Computed values

[r²SCAN] Co3Si(311) surface in Fm-3m: electron work function = 4.43 eV
[r²SCAN] TmB12C2(101) surface in Imma: electron work function = 4.17 eV
[r²SCAN] CuAsTe in Pnma, (011) surface: electron work function = 5.01 eV
[r²SCAN] NiTi6N7 in P21/m, (001) surface: electron work function = 4.18 eV
[r²SCAN] Pt4PdMn5(210) surface in P4/m: electron work function = 4.26 eV
[r²SCAN] L12 PtCo3(211) surface: electron work function = 4.70 eV
[r²SCAN] FeZn2LiS4(210) surface in Pmc21: electron work function = 5.98 eV
[r²SCAN] BeCoMn2(221) surface in P42/mnm: electron work function = 4.60 eV
[r²SCAN] Ir3NiFe6(11-20) surface in R3m: electron work function = 4.91 eV
[r²SCAN] Fe3Mn5C4(010) surface in Amm2: electron work function = 4.45 eV
[r²SCAN] osbornite (titanium nitride), (100) slab: electron work function = 2.75 eV; vs experiment: TiN (Fm-3m): work function 3.75 eV
[r²SCAN] Mn2Ni4Al3 in I4/mmm, (107) surface: electron work function = 4.41 eV